Compound  System  Theory  Remark  Result
low-density amorphous InGaZnO₄ (5.24 g/cm³)  Ga atom (bonded to 4 O; 3.78 Å from the defect) at an O vacancy holding one H (charge -1; as H on metal; the missing O was bonded to 1 In, 2 Ga and 1 Zn; nearest metals Zn at 1.6 Å, In at 2.0 Å, Ga at 2.3 Å, In at 3.2 Å and Ga at 3.4 Å)  r2SCAN meta-GGA  such values missed their lab check; a learned potential made the glass; it may ionize in a larger cell; metals trap two of the electrons, and in HSE06 such forms are almost never as stable as charge +1  ⁷¹Ga quadrupole coupling constant (C_Q) 13.8 MHz; η_Q 0.59
amorphous Ga2O3  Ga atom (bonded to 4 O; 2.58 Å from the defect) at interstitial H (charge -1; as a hydroxyl; nearest metals Ga at 2.3 Å, Ga at 2.5 Å, Ga at 2.6 Å, Ga at 2.9 Å and Ga at 3.2 Å)  r2SCAN meta-GGA  such values missed their lab check; a learned potential made the glass; metals trap two of the electrons, and in HSE06 such forms are almost never as stable as charge +1; includes a lasting rearrangement of the glass  ⁷¹Ga quadrupole coupling constant (C_Q) 24.8 MHz; η_Q 0.70
In-Ga-Zn oxide (amorphous, 2:3:1 metal atomic ratio)  Ga atom (bonded to 4 O at 1.78 to 1.92 Å), undefected host, quenched structure no. 1  HSE06 on r2SCAN geometries  such values missed their lab check; a learned potential made the glass  ⁷¹Ga quadrupole coupling constant (C_Q) 23.1 MHz
amorphous indium-gallium oxide (3:1 In:Ga)  Ga atom (bonded to 4 O; 2.30 Å from the defect) at interstitial H (charge +1; as a hydroxyl; nearest metals Ga at 2.3 Å, In at 2.6 Å, In at 2.8 Å, In at 3.0 Å and In at 3.0 Å)  LAK on r2SCAN geometries  such values missed their lab check; a learned potential made the glass  ⁷¹Ga quadrupole coupling constant (C_Q) 26.4 MHz
amorphous In-Ga oxide (In:Ga = 1:1)  Ga atom (bonded to 4 O; 3.54 Å from the defect) at an O vacancy (charge 0; the missing O was bonded to 2 In and 1 Ga; nearest metals In at 1.8 Å, In at 2.3 Å, Ga at 3.0 Å, Ga at 3.1 Å and Ga at 3.3 Å)  r2SCAN meta-GGA  such values missed their lab check; a learned potential made the glass  ⁷¹Ga quadrupole coupling constant (C_Q) -17.8 MHz; η_Q 0.49
amorphous In-Ga-Zn oxide (In:Ga:Zn = 10:1:1)  Ga atom (bonded to 5 O; 3.96 Å from the defect) at an O vacancy (charge +2; the missing O was bonded to 3 In; nearest metals In at 1.9 Å, In at 2.2 Å, In at 2.6 Å, In at 3.5 Å and In at 3.7 Å)  HSE06 on r2SCAN geometries  such values missed their lab check; a learned potential made the glass; the structure isn't a minimum in HSE06; includes a lasting rearrangement of the glass  ⁷¹Ga quadrupole coupling constant (C_Q) 12.0 MHz
amorphous In-Ga-Zn oxide (In:Ga:Zn = 1:3:2)  Ga atom (bonded to 5 O at 1.86 to 2.07 Å), defect-free, quenched sample 2  r2SCAN meta-GGA  such values missed their lab check; a learned potential made the glass  ⁷¹Ga quadrupole coupling constant (C_Q) 11.5 MHz; η_Q 0.14
In-Ga-Zn oxide (amorphous, 1:3:6 metal atomic ratio)  Ga atom (bonded to 4 O; to 5 O without the defect; 2.19 Å from the defect) at an O vacancy holding one H (charge +1; as H on metal; the missing O was bonded to 2 In, 1 Ga and 1 Zn; nearest metals In at 1.8 Å, Zn at 2.2 Å, Ga at 2.2 Å, In at 2.5 Å and Zn at 3.4 Å)  HSE06 on r2SCAN geometries  such values missed their lab check; a learned potential made the glass; includes a lasting rearrangement of the glass  ⁷¹Ga quadrupole coupling constant (C_Q) 30.5 MHz
In-Ga-Zn oxide (amorphous, 2:2:1 metal atomic ratio)  Ga atom (bonded to 4 O at 1.81 to 1.90 Å) (the higher in coupling of 2 such), undefected host, quenched structure no. 3  LAK on r2SCAN geometries  such values missed their lab check; a learned potential made the glass  ⁷¹Ga quadrupole coupling constant (C_Q) 18.5 MHz
amorphous In-Ga-Zn oxide (In:Ga:Zn = 1:4:1)  Ga atom (bonded to 5 O; 2.56 Å from the defect) at interstitial H (charge -1; as a hydroxyl; nearest metals Ga at 2.6 Å, In at 2.7 Å, In at 2.8 Å, In at 2.9 Å and Zn at 2.9 Å)  r2SCAN meta-GGA  such values missed their lab check; a learned potential made the glass; metals trap two of the electrons, and in HSE06 such forms are almost never as stable as charge +1; includes a lasting rearrangement of the glass  ⁷¹Ga quadrupole coupling constant (C_Q) -8.1 MHz; η_Q 0.48
In-Ga-Zn oxide (amorphous, 2:1:2 metal atomic ratio)  Ga atom (bonded to 4 O at 1.79 to 1.89 Å), undefected host, quenched structure no. 4  r2SCAN with semicore states  such values missed their lab check; a learned potential made the glass  ⁷¹Ga quadrupole coupling constant (C_Q) 15.6 MHz
amorphous indium-gallium oxide (1:5 In:Ga)  Ga atom (bonded to 4 O; 3.42 Å from the defect) at interstitial H (charge +1; as a hydroxyl; nearest metals In at 2.4 Å, Ga at 2.5 Å, In at 2.6 Å, Ga at 3.0 Å and Ga at 3.4 Å)  HSE06 on r2SCAN geometries  such values missed their lab check; a learned potential made the glass  ⁷¹Ga quadrupole coupling constant (C_Q) 16.5 MHz
amorphous gallium-zinc oxide (1:1 Ga:Zn)  Ga atom (bonded to 4 O; 1.76 Å from the defect) at an O vacancy (charge +2; the missing O was bonded to 2 Ga and 2 Zn; nearest metals Ga at 1.8 Å, Ga at 2.4 Å, Zn at 2.5 Å, Zn at 2.8 Å and Zn at 2.8 Å)  r2SCAN meta-GGA  such values missed their lab check; a learned potential made the glass; includes a lasting rearrangement of the glass  ⁷¹Ga quadrupole coupling constant (C_Q) -15.7 MHz; η_Q 0.48
amorphous gallium-zinc oxide (1:2 Ga:Zn)  Ga atom (neighbours O at 1.84, 1.87 and 1.93 Å; H at 1.55 Å; nearest metal Zn at 3.15 Å; 1.55 Å from the defect) at an O vacancy holding one H (charge -1; as H on metal; the missing O was bonded to 2 Ga and 2 Zn; nearest metals Ga at 1.8 Å, Zn at 2.6 Å, Zn at 2.8 Å, Zn at 3.3 Å and Zn at 3.4 Å)  LAK on r2SCAN geometries  such values missed their lab check; a learned potential made the glass; metals trap two of the electrons, and in HSE06 such forms are almost never as stable as charge +1; includes a lasting rearrangement of the glass  ⁷¹Ga quadrupole coupling constant (C_Q) -27.9 MHz; η_Q 0.42
amorphous indium-gallium oxide (1:2 In:Ga)  Ga atom (neighbours O at 1.88, 1.94, 1.94, 1.97 and 1.98 Å; nearest metal In at 3.01 Å; 3.2 Å from the defect) at interstitial H (charge +1; as a hydroxyl; nearest metals Ga at 2.3 Å, In at 2.5 Å, Ga at 2.7 Å, Ga at 2.8 Å and In at 3.1 Å)  r2SCAN meta-GGA  such values missed their lab check; a learned potential made the glass  ⁷¹Ga quadrupole coupling constant (C_Q) 22.3 MHz; η_Q 0.71
In-Ga-Zn oxide (amorphous, 2:1:1 metal atomic ratio)  Ga atom (bonded to 4 O; 3.71 Å from the defect) at an O vacancy (charge 0; the missing O was bonded to 3 In and 1 Zn; nearest metals Zn at 1.8 Å, In at 1.9 Å, In at 2.1 Å, In at 2.2 Å and In at 3.6 Å)  LAK on r2SCAN geometries  such values missed their lab check; a learned potential made the glass; includes a lasting rearrangement of the glass  ⁷¹Ga quadrupole coupling constant (C_Q) -10.9 MHz